According to HSE06 hybrid DFT, hexagonal indium tantalum selenide InTaSe2 (space group P-6m2) (r2SCAN structure) (remark: the lattice has imaginary phonons at 295 K in one or more functionals) has a ballistic conductance per unit area across the (0001) plane of 0.221 ×10¹⁵ S/m², a ballistic conductance per unit area across the (10-10) plane of 0.360 ×10¹⁵ S/m², a ballistic conductance per unit area across the (11-20) plane of 0.359 ×10¹⁵ S/m² and a ballistic conductance per unit area across the (10-11) plane of 0.363 ×10¹⁵ S/m².